Simulation summary

| Compound | Symmetry | Theory | Permittivity at 633 nm (ε1) | Permittivity at 633 nm (ε2) |
|---|---|---|---|---|
| NbWCr4 | F-43m | r²SCAN | 11 | 44 |
| Tm3Mg2Al2 | Cmmm | r²SCAN | -3.0 | 17 |
| La$_{3}$Zn$_{8}$Ga$_{3}$ | C2/m, #12 | r²SCAN | -8.3 | 27 |
| NbIrGa | P-62m, #189 | r²SCAN | 18 | 30 |
| Ba$_{2}$Mg$_{3}$Al | R-3m, #166 | r²SCAN | -6.8 | 15 |
| Ca2Pd4CuGa3 | P-4m2 | r²SCAN | -12 | 13 |
| LaCuZn$_{3}$ | Cmcm, #63 | r²SCAN | -9.7 | 16 |
| YBi2SbO8 | Cmmm | r²SCAN | 4.6 | 0.22 |
| Sr$_{2}$Pt$_{4}$Al$_{3}$Sn | P-4m2, #115 | r²SCAN | -11 | 16 |
| SrIrIn$_{6}$ | Pmma, #51 | r²SCAN | -8.5 | 27 |
| HfZr$_{2}$Rh | P4/mmm, #123 | r²SCAN | -3.7 | 28 |
| Sr$_{2}$AuZn$_{4}$Al$_{3}$ | P-4m2, #115 | r²SCAN | -8.6 | 19 |
| Y$_{2}$ScIn$_{2}$ | Immm, #71 | r²SCAN | -2.8 | 13 |
| La$_{2}$ZrRh$_{4}$Ge$_{3}$ | P-4m2, #115 | r²SCAN | 7.2 | 17 |
| Ba$_{2}$NiAuAs$_{2}$ | P-6m2, #187 | r²SCAN+rVV10 | 2.8 | 8.3 |
| YZrNi$_{2}$ | P2$_{1}$/m, #11 | r²SCAN | 0.32 | 22 |